According to GGA-PBEsol, double perovskite Ba2InNbO6 has a mass density of 6.80 g/cc.
At the r²SCAN level, 3R-AgRhO2 shows a ΔEf of -0.7 eV atom⁻¹.
At the GGA-PBEsol level, Ca4IrN3 (space group P21/m, No. 11) shows a ratio of the highest to the intermediate plasma energy ħω_p of 19.5.
According to r²SCAN, Hf2AuC (space group P63/mmc) has a total magnetic moment per atom of 0.0 μB per atom.